Relaxed structures from a DFT study of interstitial H in amorphous In-Ga-Mg oxide (In:Ga:Mg = 1:1:1)

They can include metastable forms and reference structures, such as a clean host or a free molecule. Learned potentials proposed many of the starting structures, and made any amorphous part.

A periodic cell (Ga22HIn22Mg22O88, charge -1), relaxed in r2SCAN:
155
Lattice="12.4633 0 0 0 12.4633 0 0 0 12.4633" pbc="T T T"
Ga 2.878 4.216 0.03
O 10.761 9.84 0.141
Mg 9.169 3.812 0.199
In 4.208 11.398 0.182
O 6.349 11.316 0.273
O 8.565 0.844 0.634
Ga 11.725 0.91 0.84
O 4.579 9.418 0.773
O 0.653 11.713 0.828
Mg 6.652 9.482 0.931
O 10.731 2.626 1.091
O 0.202 5.357 1.104
Mg 8.389 7.157 1.113
O 3.358 0.456 1.287
O 0.378 8.13 1.295
O 0.72 1.86 1.418
O 5.899 1.568 1.655
Mg 1.978 6.261 1.696
O 2.661 4.335 1.832
O 6.061 4.879 1.76
Mg 9.947 9.741 2.017
In 7.203 12.287 1.974
Ga 1.691 0.481 2.105
Ga 9.408 1.649 2.139
O 3.691 7.398 2.1
In 0.584 10.05 2.076
O 8.605 3.425 2.249
In 12.415 3.624 2.22
O 6.883 7.946 2.213
O 8.083 10.365 2.247
O 10.697 0.204 2.268
Mg 11.725 6.743 2.34
O 9.874 7.74 2.251
Ga 3.982 9.31 2.611
H 3.92 10.976 2.574
In 5.448 6.524 2.819
In 6.611 3.18 2.891
In 4.379 0.825 3.141
O 11.052 4.957 3.189
O 2.215 9.382 3.283
O 11.35 10.109 3.327
O 8.233 1.013 3.451
O 1.091 6.492 3.524
O 0.867 11.876 3.509
O 2.455 1.547 3.59
Mg 2.814 3.675 3.63
O 5.883 12.081 3.778
O 4.8 2.795 3.892
In 7.199 9.348 3.85
Ga 11.412 12.003 3.862
In 9.346 4.218 4.093
O 8.313 6.032 4.142
Ga 9.558 7.313 4.065
O 0.788 3.604 4.2
O 5.134 9.206 4.151
Ga 1.835 7.893 4.392
O 11.265 7.282 4.656
O 11.56 1.239 4.754
O 5.553 6.447 4.814
Mg 1.834 10.801 4.83
O 8.986 8.89 4.933
O 7.505 3.517 4.965
In 12.254 5.367 5.002
Mg 7.272 0.383 5.084
In 1.048 1.716 5.178
Mg 11.411 9.176 5.248
O 0.903 9.194 5.434
Mg 5.182 10.803 5.434
O 3.137 4.405 5.459
Mg 6.923 5.381 5.473
O 7.298 10.858 5.529
O 10.511 11.353 5.495
O 3.425 11.592 5.512
O 3.038 7.556 5.681
O 10.432 4.468 5.912
Mg 4.941 7.917 5.902
In 4.362 2.814 5.959
Ga 9.007 10.459 6.013
Mg 10.405 0.816 6.235
O 5.768 1.157 6.379
O 8.504 0.909 6.643
O 2.602 1.801 6.62
O 0.93 12.118 6.746
O 0.669 5.835 6.855
In 2.928 5.816 6.908
In 7.384 2.689 6.979
O 5.303 9.532 7.027
Ga 2.762 12.412 7.003
O 5.637 3.988 7.13
O 7.847 5.842 7.088
O 11.521 8.91 7.296
Ga 9.462 5.04 7.363
In 1.124 8.703 7.448
O 5.115 6.911 7.877
O 9.021 10.399 7.863
O 10.941 0.916 8.09
Mg 6.862 10.054 8.09
Ga 5.68 0.586 8.18
O 8.908 3.494 8.261
O 2.493 7.398 8.268
Ga 12.257 5.389 8.408
O 3.999 12.305 8.371
Ga 0.006 12.382 8.391
O 10.493 5.964 8.549
Ga 6.646 6.116 8.464
O 2.321 10.036 8.518
Mg 8.854 0.052 8.553
Mg 4.235 8.686 8.578
O 12.272 3.547 8.724
Ga 10.63 9.685 8.656
O 6.925 11.89 8.758
O 2.979 4.7 8.861
O 6.314 2.124 8.99
Mg 10.544 2.619 9.223
In 4.808 3.671 9.189
O 1.329 0.728 9.443
O 11.72 11.01 9.393
In 1.609 2.903 9.473
O 7.778 7.129 9.591
O 3.494 2.164 9.813
O 6.465 4.784 9.79
Mg 7.808 3.068 9.932
O 6.126 9.532 9.909
Ga 3.206 0.335 10.004
O 9.032 1.482 10.023
O 0.458 6.094 9.978
In 2.496 6.435 10.111
O 10.081 8.675 10.08
Ga 2.221 9.725 10.321
In 9.572 6.358 10.476
O 3.427 8.353 10.605
Mg 6.604 11.379 10.693
Ga 6.765 8.075 10.788
O 8.666 11.312 10.837
O 10.301 4.159 10.928
O 4.994 0.285 11.033
O 2.765 11.326 11.091
O 0.641 9.389 11.181
O 1.429 3.676 11.441
Ga 9.349 9.712 11.388
Mg 12.261 11.195 11.405
Ga 9.354 0.462 11.496
In 12.156 4.948 11.602
O 11.185 0.366 11.659
O 7.342 3.131 11.85
O 4.56 3.764 11.792
O 11.005 6.823 11.922
O 5.722 7.025 11.852
In 5.618 1.952 12.1
In 6.363 5.05 12.069
Ga 11.946 8.344 12.13
O 7.996 8.679 12.146
O 2.794 6.102 12.16
O 8.414 5.696 12.301
Mg 4 7.698 12.446

A periodic cell (Ga22HIn22Mg22O88, charge -1), relaxed in HSE06:
155
Lattice="12.4633 0 0 0 12.4633 0 0 0 12.4633" pbc="T T T"
Ga 2.888 4.237 0.036
O 10.754 9.84 0.139
Mg 9.17 3.817 0.196
In 4.221 11.4 0.192
O 6.345 11.318 0.282
O 8.569 0.84 0.64
O 4.579 9.414 0.759
O 0.648 11.708 0.841
Ga 11.716 0.913 0.856
Mg 6.652 9.484 0.928
O 10.725 2.63 1.103
O 0.197 5.358 1.103
Mg 8.386 7.162 1.116
O 3.359 0.44 1.296
O 0.365 8.144 1.294
O 0.707 1.859 1.437
O 5.906 1.583 1.647
Mg 1.978 6.264 1.7
O 2.671 4.36 1.835
O 6.082 4.894 1.765
Mg 9.947 9.735 2.022
In 7.199 12.289 1.973
Ga 1.69 0.479 2.102
Ga 9.397 1.649 2.141
O 3.704 7.39 2.09
In 0.582 10.05 2.08
In 12.4 3.632 2.209
O 6.885 7.952 2.21
O 8.082 10.37 2.247
O 10.706 0.23 2.3
O 8.603 3.421 2.259
Mg 11.729 6.746 2.332
O 9.877 7.738 2.253
Ga 3.982 9.295 2.596
H 3.902 10.96 2.557
In 5.457 6.532 2.814
In 6.609 3.194 2.883
In 4.388 0.854 3.118
O 11.045 4.966 3.187
O 2.21 9.36 3.269
O 11.357 10.113 3.325
O 8.219 1.01 3.442
O 1.074 6.503 3.522
O 0.88 11.867 3.508
O 2.463 1.549 3.577
Mg 2.807 3.686 3.62
In 7.192 9.356 3.837
O 5.863 12.091 3.757
O 4.805 2.803 3.879
Ga 11.427 12.001 3.874
In 9.334 4.239 4.084
O 8.326 6.048 4.147
Ga 9.565 7.33 4.068
O 5.138 9.204 4.133
O 0.773 3.611 4.174
Ga 1.837 7.885 4.397
O 11.26 7.295 4.681
O 11.599 1.21 4.802
O 5.577 6.457 4.799
Mg 1.87 10.777 4.789
O 8.959 8.892 4.924
O 7.503 3.531 4.957
In 12.229 5.367 4.987
Mg 7.262 0.38 5.071
In 1.064 1.747 5.153
Mg 11.437 9.186 5.261
O 0.931 9.195 5.447
Mg 5.179 10.787 5.425
O 3.128 4.386 5.454
Mg 6.938 5.395 5.466
O 7.292 10.864 5.503
O 10.502 11.341 5.486
O 3.423 11.559 5.529
O 3.054 7.508 5.654
In 4.36 2.807 5.934
O 10.409 4.474 5.897
Mg 4.943 7.892 5.912
Ga 8.994 10.458 6.001
Mg 10.413 0.79 6.252
O 5.771 1.159 6.365
O 8.504 0.914 6.631
O 2.607 1.777 6.57
O 0.646 5.736 6.84
O 0.938 12.082 6.827
In 2.855 5.795 6.887
In 7.38 2.689 6.959
O 5.308 9.523 7.022
Ga 2.757 12.401 6.997
O 5.624 3.961 7.115
O 7.838 5.833 7.098
O 11.541 8.944 7.309
Ga 9.453 5.032 7.36
In 1.13 8.788 7.473
O 9.016 10.405 7.848
O 5.127 6.926 7.898
O 10.934 0.907 8.105
Mg 6.847 10.054 8.104
Ga 5.682 0.587 8.161
O 8.897 3.484 8.249
O 2.44 7.39 8.233
Ga 12.25 5.35 8.412
O 3.993 12.341 8.369
Ga 0.01 12.399 8.433
Mg 8.837 0.069 8.543
Ga 6.647 6.121 8.476
O 10.492 5.932 8.556
Mg 4.211 8.673 8.554
O 2.377 10.02 8.55
Ga 10.621 9.709 8.658
O 12.274 3.517 8.757
O 6.917 11.891 8.756
O 2.98 4.707 8.852
O 6.313 2.124 8.965
In 4.804 3.669 9.146
Mg 10.532 2.61 9.216
O 11.717 11.017 9.413
O 1.329 0.742 9.497
In 1.604 2.903 9.528
O 7.789 7.099 9.617
O 3.497 2.185 9.815
O 6.44 4.775 9.782
Mg 7.79 3.06 9.918
O 6.156 9.534 9.925
Ga 3.22 0.35 10.012
O 9.029 1.484 10.029
O 0.473 6.057 9.967
In 2.496 6.435 10.085
O 10.064 8.694 10.069
Ga 2.247 9.728 10.352
In 9.581 6.341 10.484
O 3.428 8.329 10.588
Mg 6.606 11.384 10.697
Ga 6.779 8.071 10.794
O 10.313 4.179 10.948
O 8.659 11.318 10.853
O 5.003 0.307 11.051
O 2.806 11.327 11.096
O 0.654 9.404 11.189
Ga 9.343 9.716 11.387
Mg 12.247 11.196 11.42
Ga 9.351 0.463 11.499
O 1.431 3.68 11.472
In 12.167 4.959 11.603
O 11.176 0.363 11.683
O 7.341 3.137 11.837
O 4.568 3.768 11.831
O 5.734 7.017 11.848
O 11.028 6.837 11.888
In 5.619 1.971 12.102
In 6.37 5.05 12.069
O 2.787 6.109 12.139
Ga 11.948 8.361 12.131
O 7.999 8.682 12.152
O 8.418 5.698 12.311
Mg 4.012 7.686 12.432

A periodic cell (Ga22HIn22Mg22O88, charge -1), relaxed in r2SCAN:
155
Lattice="12.4633 0 0 0 12.4633 0 0 0 12.4633" pbc="T T T"
Mg 4.012 7.674 0
In 4.13 11.336 0.043
Mg 9.2 3.815 0.204
O 10.736 9.775 0.242
O 6.303 11.249 0.212
O 8.541 0.801 0.603
Ga 11.718 0.809 0.869
Mg 6.607 9.444 0.948
O 0.583 11.686 0.917
O 4.515 9.424 1.021
O 10.739 2.553 1.09
O 0.222 5.292 1.06
Mg 8.41 7.189 1.123
O 0.432 8.115 1.242
O 0.744 1.782 1.393
O 5.745 1.482 1.617
Mg 1.965 6.204 1.685
O 2.668 4.284 1.772
O 6.078 4.749 1.752
O 3.327 12.16 1.756
In 7.119 12.244 1.9
Ga 9.373 1.604 2.109
Mg 11.682 6.701 2.129
O 3.73 7.189 2.129
Mg 9.934 9.739 2.078
In 0.575 9.994 2.098
Ga 1.659 0.388 2.156
O 8.617 3.391 2.22
In 12.407 3.566 2.17
O 6.871 7.913 2.229
O 10.63 0.15 2.3
O 9.895 7.729 2.287
O 8.044 10.35 2.262
Ga 3.973 8.969 2.705
In 5.554 6.379 2.84
In 6.637 3.023 2.884
O 11.041 4.971 3.119
In 4.334 0.731 3.317
O 2.289 9.449 3.301
O 8.077 1.054 3.383
O 11.37 10.062 3.386
O 2.437 1.576 3.527
O 1.014 6.576 3.482
Mg 2.838 3.648 3.57
O 0.82 11.891 3.601
O 5.875 11.959 3.756
O 4.819 2.728 3.906
In 7.16 9.328 3.864
Ga 11.391 11.981 3.888
In 9.344 4.215 4.048
O 0.792 3.632 4.131
O 8.319 6.023 4.113
Ga 9.575 7.304 4.095
O 5.087 9.244 4.158
Ga 1.792 7.916 4.42
O 11.519 1.272 4.726
O 5.671 6.543 4.822
O 7.509 3.513 4.948
In 12.222 5.377 4.933
O 11.201 7.26 4.858
O 8.957 8.898 4.922
Mg 1.805 10.867 4.925
Mg 7.234 0.347 5.078
In 1.011 1.751 5.096
Mg 11.452 9.149 5.313
O 3.185 4.45 5.366
Mg 5.153 10.8 5.45
O 3.456 11.744 5.415
Mg 6.954 5.376 5.483
O 3.108 7.49 5.543
O 0.953 9.209 5.5
O 10.479 11.39 5.496
O 7.274 10.837 5.602
O 10.424 4.426 5.873
In 4.363 2.869 5.958
Mg 4.951 7.903 5.967
Ga 9.009 10.447 6.018
Mg 10.349 0.868 6.195
O 5.739 1.174 6.374
O 2.552 1.877 6.545
O 8.462 0.907 6.618
O 0.989 12.032 6.677
O 0.666 5.744 6.787
In 2.84 5.838 6.83
Ga 2.78 0.059 6.961
In 7.383 2.7 6.962
O 5.248 9.568 7.019
O 5.662 4.022 7.112
O 7.881 5.858 7.081
Ga 9.486 5.034 7.335
O 11.554 8.979 7.346
In 1.141 8.916 7.596
O 5.191 6.972 7.912
O 9.04 10.431 7.873
O 10.922 0.93 8.024
Mg 6.856 10.089 8.017
Ga 5.662 0.627 8.191
O 8.922 3.491 8.239
O 2.478 7.451 8.176
Ga 0.004 12.427 8.273
Ga 12.236 5.43 8.351
O 3.968 12.382 8.36
Mg 8.826 0.057 8.54
O 10.486 5.996 8.521
Ga 6.713 6.16 8.473
Mg 4.281 8.715 8.623
O 2.49 10.086 8.624
O 12.229 3.596 8.689
Ga 10.651 9.758 8.702
O 2.994 4.767 8.784
O 6.889 11.905 8.762
O 6.325 2.158 8.989
O 1.316 0.895 9.187
Mg 10.555 2.611 9.181
In 4.833 3.745 9.178
In 1.619 3.018 9.338
O 11.838 11.055 9.334
O 7.866 7.114 9.626
O 3.488 2.255 9.716
O 6.507 4.816 9.792
O 6.202 9.468 9.816
Mg 7.839 3.079 9.921
O 0.46 6.119 9.917
Ga 3.107 0.456 9.963
O 9.063 1.481 10.013
In 2.485 6.484 10.053
O 10.177 8.731 10.137
In 9.639 6.361 10.503
Ga 2.435 9.868 10.457
O 3.445 8.272 10.609
Mg 6.562 11.308 10.667
Ga 6.827 8.073 10.786
O 8.666 11.301 10.817
O 10.318 4.188 10.934
H 4.195 10.317 10.98
O 4.867 0.361 11.056
O 2.254 11.709 11.107
O 0.754 9.447 11.177
Mg 0.175 11.399 11.274
O 1.459 3.681 11.36
Ga 9.386 9.742 11.446
Ga 9.388 0.433 11.473
In 12.205 4.952 11.543
O 11.219 0.316 11.654
O 4.59 3.802 11.735
O 7.377 3.139 11.843
O 11.085 6.848 11.941
O 5.777 7.07 11.91
In 5.648 1.984 12.063
In 6.404 5.068 12.071
O 2.778 6.104 12.134
Ga 11.988 8.432 12.071
O 8.008 8.697 12.163
O 8.45 5.705 12.341
Ga 2.894 4.234 12.429

A periodic cell (Ga22HIn22Mg22O88, charge -1), relaxed in HSE06:
155
Lattice="12.4633 0 0 0 12.4633 0 0 0 12.4633" pbc="T T T"
In 4.141 11.33 0.031
Mg 9.197 3.826 0.198
O 10.717 9.774 0.234
O 6.304 11.259 0.221
O 8.559 0.804 0.606
Ga 11.716 0.822 0.88
Mg 6.613 9.455 0.948
O 0.584 11.689 0.929
O 4.522 9.424 1.021
O 10.741 2.569 1.093
O 0.209 5.316 1.074
Mg 8.41 7.196 1.116
O 0.411 8.142 1.267
O 0.732 1.788 1.421
O 5.77 1.507 1.606
Mg 1.969 6.205 1.695
O 3.333 12.204 1.708
O 2.664 4.301 1.779
O 6.103 4.77 1.76
In 7.132 12.255 1.891
Ga 9.373 1.618 2.107
O 3.743 7.189 2.129
Mg 9.938 9.73 2.073
In 0.58 10.009 2.116
Ga 1.663 0.392 2.155
O 8.626 3.4 2.231
In 12.4 3.584 2.161
Mg 11.705 6.721 2.192
O 6.881 7.925 2.231
O 10.647 0.191 2.328
O 9.893 7.727 2.285
O 8.053 10.364 2.255
Ga 3.983 8.967 2.7
In 5.569 6.395 2.834
In 6.647 3.044 2.879
O 11.043 4.971 3.135
In 4.361 0.773 3.239
O 2.298 9.437 3.295
O 8.068 1.065 3.37
O 11.37 10.075 3.38
O 2.457 1.571 3.522
O 1.025 6.576 3.492
Mg 2.832 3.663 3.568
O 0.835 11.878 3.597
O 5.856 11.978 3.728
In 7.166 9.355 3.847
O 4.829 2.742 3.891
Ga 11.405 11.987 3.897
In 9.336 4.239 4.048
O 0.783 3.637 4.114
O 8.323 6.037 4.126
Ga 9.569 7.322 4.092
O 5.105 9.237 4.145
Ga 1.813 7.913 4.421
O 11.565 1.248 4.775
O 5.657 6.517 4.812
O 11.209 7.272 4.822
O 7.513 3.523 4.946
In 12.211 5.376 4.934
O 8.938 8.9 4.919
Mg 1.808 10.858 4.929
Mg 7.223 0.354 5.058
In 1.035 1.781 5.081
Mg 11.465 9.151 5.313
O 3.16 4.417 5.385
Mg 5.157 10.785 5.444
Mg 6.957 5.381 5.477
O 0.964 9.197 5.495
O 10.47 11.387 5.483
O 3.453 11.683 5.453
O 3.113 7.467 5.551
O 7.278 10.852 5.551
In 4.357 2.843 5.933
O 10.408 4.444 5.866
Mg 4.959 7.878 5.971
Ga 8.998 10.454 6.004
Mg 10.354 0.847 6.203
O 5.741 1.166 6.364
O 2.56 1.836 6.512
O 8.461 0.912 6.605
O 0.997 11.979 6.734
O 0.646 5.702 6.783
In 2.806 5.819 6.826
In 7.375 2.694 6.947
Ga 2.778 0.027 6.964
O 5.281 9.549 7.013
O 5.639 3.982 7.101
O 7.863 5.84 7.091
Ga 9.472 5.026 7.337
O 11.573 8.997 7.345
In 1.153 8.934 7.584
O 5.191 6.97 7.92
O 9.037 10.435 7.853
O 10.918 0.917 8.028
Mg 6.859 10.075 8.044
Ga 5.665 0.615 8.175
O 8.907 3.479 8.229
O 2.444 7.433 8.165
Ga 0.008 12.43 8.296
Ga 12.229 5.4 8.355
O 3.962 12.408 8.368
Mg 8.815 0.066 8.53
O 10.482 5.97 8.524
Ga 6.702 6.149 8.484
Mg 4.273 8.704 8.607
O 2.513 10.056 8.625
O 12.229 3.572 8.699
Ga 10.65 9.77 8.693
O 2.989 4.765 8.788
O 6.886 11.898 8.762
O 6.319 2.147 8.969
In 4.82 3.727 9.141
O 1.307 0.91 9.219
Mg 10.546 2.599 9.161
O 11.83 11.059 9.348
In 1.603 3.023 9.397
O 7.857 7.078 9.647
O 3.477 2.272 9.748
O 6.47 4.798 9.784
O 6.22 9.462 9.831
Mg 7.82 3.062 9.91
O 0.475 6.077 9.911
Ga 3.108 0.465 9.97
O 9.067 1.481 10.013
In 2.483 6.484 10.043
O 10.132 8.746 10.106
In 9.64 6.352 10.501
Ga 2.424 9.858 10.454
O 3.435 8.269 10.601
Mg 6.567 11.304 10.673
Ga 6.831 8.062 10.794
O 8.661 11.309 10.832
O 10.327 4.217 10.953
H 4.225 10.303 10.992
O 4.865 0.376 11.071
O 2.264 11.69 11.092
O 0.749 9.448 11.189
Mg 0.179 11.4 11.285
O 1.444 3.69 11.398
Ga 9.375 9.741 11.434
Ga 9.396 0.434 11.472
In 12.204 4.979 11.56
O 11.223 0.316 11.673
O 7.367 3.139 11.83
O 4.589 3.804 11.779
O 11.097 6.87 11.894
O 5.774 7.056 11.903
In 5.634 1.999 12.061
In 6.403 5.063 12.071
O 2.772 6.113 12.126
Ga 11.985 8.447 12.097
O 8.002 8.7 12.163
O 8.443 5.71 12.342
Ga 2.895 4.25 12.439
Mg 4.017 7.673 12.453

A periodic cell (Ga22HIn22Mg22O88, charge -1), relaxed in r2SCAN:
155
Lattice="12.4633 0 0 0 12.4633 0 0 0 12.4633" pbc="T T T"
In 4.274 11.44 0.145
Mg 9.146 3.752 0.231
O 10.752 9.815 0.18
O 6.388 11.293 0.24
O 8.495 0.791 0.651
O 4.537 9.486 0.827
Ga 11.692 0.78 0.898
O 0.17 5.184 0.871
Mg 6.597 9.458 0.996
O 0.542 11.61 0.951
O 10.725 2.513 1.12
O 0.318 7.904 1.142
Mg 8.263 7.13 1.159
O 0.732 1.707 1.399
Mg 1.825 6.243 1.549
Mg 11.342 6.51 1.607
O 5.81 1.504 1.697
O 2.59 4.228 1.664
O 6.108 4.788 1.707
O 3.382 12.337 1.728
O 3.533 7.36 1.887
In 0.503 9.777 1.965
In 12.458 3.547 2.107
O 6.679 7.791 2.114
Mg 9.887 9.791 2.118
In 7.154 12.198 2.052
Ga 1.653 0.31 2.165
Ga 9.368 1.576 2.16
O 8.609 3.364 2.25
O 9.849 7.771 2.158
O 10.588 0.056 2.28
O 7.951 10.232 2.372
Ga 3.839 9.08 2.53
In 6.607 3.129 2.929
In 5.317 6.337 2.86
O 2.282 9.894 2.939
O 11.091 5.006 3.012
In 4.36 0.788 3.367
Mg 2.793 3.555 3.441
O 11.438 10.055 3.388
O 8.166 1.013 3.484
O 2.462 1.584 3.489
O 1.474 6.186 3.54
O 0.781 12.112 3.794
O 4.758 2.827 3.938
In 7.044 8.936 3.929
O 4.965 9.445 3.919
Ga 11.347 11.996 3.906
O 5.908 12.068 3.854
In 9.433 4.207 4.016
O 8.508 6.067 3.952
Ga 9.765 7.353 3.991
O 0.772 3.553 4.076
Ga 3.175 6.162 4.222
Mg 1.994 10.805 4.621
O 11.379 1.338 4.711
O 11.39 7.282 4.739
In 12.375 5.419 4.817
O 9.021 8.87 4.84
O 7.478 3.701 4.932
O 6.228 7.265 4.936
In 0.935 1.657 4.961
Mg 7.272 0.322 5.169
Mg 11.729 9.096 5.24
Mg 7.178 5.681 5.314
O 3.067 4.572 5.386
H 1.917 8.433 5.364
Mg 5.157 10.798 5.357
O 3.462 11.799 5.367
O 1.293 9.202 5.521
O 10.424 11.437 5.477
O 3.187 7.361 5.621
O 10.46 4.51 5.831
O 7.256 10.784 5.756
In 4.234 2.889 5.976
Ga 9.033 10.359 5.958
Mg 10.312 0.883 6.227
Mg 4.966 7.915 6.214
O 5.724 1.269 6.352
O 2.412 1.832 6.518
O 8.434 1.005 6.674
O 0.626 5.62 6.823
Ga 2.757 0.008 6.929
In 7.298 2.832 6.921
O 1.026 11.761 6.949
O 5.122 9.658 7.038
O 7.836 5.766 7.098
In 2.713 5.893 7.068
O 5.457 4.042 7.176
Ga 9.493 5.005 7.312
O 11.633 9.078 7.27
In 1.184 9.316 7.638
O 9.063 10.39 7.85
Mg 6.82 10.187 7.881
Ga 5.683 0.684 8.149
O 10.973 0.914 8.056
O 5.163 7.052 8.066
O 8.933 3.47 8.21
O 2.334 7.614 8.254
O 3.999 12.402 8.297
Ga 12.195 5.453 8.386
Ga 0.011 12.38 8.426
Mg 8.803 0.074 8.517
O 10.434 5.985 8.542
Ga 6.696 6.171 8.491
Ga 10.632 9.708 8.663
O 6.893 11.941 8.735
Mg 4.307 8.884 8.751
O 2.591 10.213 8.775
O 12.208 3.628 8.888
O 2.949 4.808 8.894
O 6.338 2.198 8.967
Mg 10.519 2.579 9.195
In 1.617 2.914 9.332
In 4.82 3.748 9.252
O 1.326 0.775 9.417
O 11.799 10.973 9.42
O 3.502 2.193 9.633
O 7.851 7.191 9.595
O 6.551 4.814 9.788
O 6.096 9.561 9.833
Ga 3.195 0.372 9.947
Mg 7.851 3.075 9.904
O 9.034 1.448 10.018
O 0.378 6.177 9.97
In 2.416 6.593 10.084
O 10.261 8.694 10.173
In 9.523 6.264 10.516
Ga 2.281 9.825 10.526
Mg 6.621 11.371 10.646
Ga 6.754 8.119 10.744
O 3.441 8.419 10.69
O 8.669 11.279 10.808
O 10.207 4.101 10.913
O 4.99 0.339 11.028
O 0.665 9.405 11.246
O 2.704 11.494 11.207
O 1.46 3.569 11.323
In 12.161 4.748 11.384
Ga 9.333 9.695 11.425
Ga 9.316 0.435 11.509
Mg 12.203 11.158 11.464
O 11.14 0.312 11.691
O 4.597 3.729 11.683
O 7.388 3.123 11.828
O 5.716 7.019 11.758
O 2.793 6.064 12.048
O 10.933 6.743 11.99
Ga 11.854 8.306 11.951
In 5.721 1.95 12.138
In 6.377 5.053 12.053
O 7.95 8.688 12.143
Ga 2.884 4.192 12.347
O 8.42 5.669 12.353
Mg 4.021 7.674 12.433

A periodic cell (Ga22HIn22Mg22O88, charge -1), relaxed in HSE06:
155
Lattice="12.4633 0 0 0 12.4633 0 0 0 12.4633" pbc="T T T"
In 4.281 11.441 0.139
Mg 9.142 3.752 0.229
O 10.741 9.817 0.182
O 6.382 11.299 0.257
O 8.502 0.786 0.658
O 4.536 9.488 0.801
Ga 11.688 0.781 0.907
O 0.176 5.185 0.906
Mg 6.596 9.46 1
O 0.539 11.618 0.95
O 10.713 2.52 1.13
Mg 8.257 7.131 1.156
O 0.305 7.931 1.159
O 0.714 1.718 1.419
Mg 1.846 6.227 1.575
Mg 11.35 6.523 1.618
O 5.829 1.526 1.691
O 2.639 4.258 1.665
O 6.125 4.802 1.696
O 3.381 12.37 1.693
O 3.539 7.363 1.857
In 0.502 9.799 1.972
In 12.41 3.544 2.117
O 6.674 7.784 2.112
Mg 9.88 9.776 2.13
In 7.159 12.193 2.058
Ga 1.654 0.32 2.157
Ga 9.358 1.574 2.163
O 9.844 7.764 2.16
O 10.603 0.082 2.302
O 8.607 3.361 2.27
O 7.947 10.227 2.374
Ga 3.846 9.077 2.501
In 5.299 6.334 2.828
In 6.602 3.154 2.921
O 2.292 9.895 2.909
O 11.077 5.016 3.024
In 4.377 0.818 3.31
Mg 2.773 3.561 3.429
O 11.443 10.059 3.387
O 8.167 0.996 3.481
O 2.475 1.583 3.481
O 1.497 6.179 3.563
O 0.798 12.104 3.781
O 5.892 12.087 3.839
O 4.761 2.834 3.923
In 7.034 8.918 3.921
O 4.978 9.46 3.876
Ga 11.361 12.001 3.916
In 9.409 4.236 4.019
O 8.501 6.088 3.966
Ga 9.763 7.364 3.996
O 0.757 3.548 4.058
Ga 3.201 6.152 4.248
Mg 2.017 10.794 4.591
O 11.389 7.286 4.738
O 11.42 1.317 4.751
In 12.372 5.422 4.804
O 9.009 8.88 4.824
In 0.958 1.661 4.949
O 7.461 3.719 4.928
O 6.23 7.29 4.965
Mg 7.262 0.324 5.162
Mg 11.744 9.094 5.241
Mg 7.171 5.702 5.322
Mg 5.158 10.786 5.343
O 3.063 4.558 5.385
H 1.927 8.434 5.359
O 3.459 11.756 5.386
O 1.31 9.201 5.509
O 10.411 11.439 5.463
O 3.201 7.337 5.655
O 10.43 4.518 5.823
O 7.252 10.8 5.751
Ga 9.024 10.366 5.944
In 4.235 2.878 5.951
Mg 10.312 0.869 6.231
O 5.727 1.269 6.345
Mg 4.974 7.897 6.259
O 2.433 1.808 6.478
O 8.432 1.018 6.663
O 0.594 5.573 6.812
In 7.288 2.831 6.907
Ga 2.757 12.454 6.925
O 5.138 9.656 7.042
O 1.029 11.759 6.985
O 7.825 5.766 7.108
In 2.659 5.869 7.06
O 5.442 4.014 7.164
Ga 9.478 5 7.312
O 11.652 9.101 7.269
In 1.2 9.31 7.622
O 9.066 10.389 7.832
Mg 6.829 10.199 7.873
Ga 5.685 0.677 8.135
O 10.958 0.902 8.061
O 5.187 7.075 8.109
O 8.913 3.465 8.207
O 2.267 7.577 8.244
O 3.993 12.423 8.3
Ga 12.185 5.406 8.39
Ga 0.008 12.387 8.441
Mg 8.799 0.093 8.506
Ga 6.705 6.172 8.513
O 10.432 5.95 8.553
Ga 10.635 9.721 8.656
O 6.896 11.943 8.736
Mg 4.343 8.899 8.768
O 2.604 10.178 8.766
O 12.211 3.584 8.868
O 2.947 4.803 8.882
O 6.326 2.192 8.951
Mg 10.509 2.574 9.185
In 4.809 3.737 9.224
O 1.324 0.779 9.438
In 1.602 2.908 9.386
O 11.782 10.988 9.431
O 7.864 7.158 9.631
O 3.489 2.205 9.66
O 6.523 4.8 9.782
O 6.114 9.561 9.843
Ga 3.199 0.38 9.95
Mg 7.827 3.059 9.892
O 9.032 1.452 10.023
O 0.389 6.12 9.962
In 2.413 6.584 10.066
O 10.249 8.714 10.163
In 9.544 6.249 10.53
Ga 2.28 9.819 10.517
O 3.43 8.405 10.671
Mg 6.628 11.373 10.651
Ga 6.766 8.115 10.751
O 8.663 11.285 10.828
O 10.24 4.119 10.938
O 5 0.353 11.046
O 0.663 9.416 11.246
O 2.74 11.479 11.187
O 1.454 3.574 11.356
In 12.175 4.768 11.42
Ga 9.328 9.697 11.422
Ga 9.314 0.438 11.512
Mg 12.184 11.16 11.463
O 11.134 0.314 11.707
O 4.605 3.73 11.697
O 7.387 3.124 11.819
O 5.723 7.012 11.755
In 6.384 5.053 12.04
O 2.786 6.065 12.024
O 10.956 6.755 11.983
Ga 11.856 8.329 11.976
In 5.717 1.964 12.14
O 7.949 8.694 12.147
Ga 2.899 4.206 12.349
O 8.425 5.668 12.354
Mg 4.022 7.669 12.409
